Calculated properties

According to PBE, O₈Pb₅Sn in P4₂2₁2 (remark: doubtful: it includes the strain energy of another functional's geometry) has an alloy formation enthalpy from the P42/mbc parent compounds Pb₃O₄ and Sn₃O₄ of -82.22 meV per atom.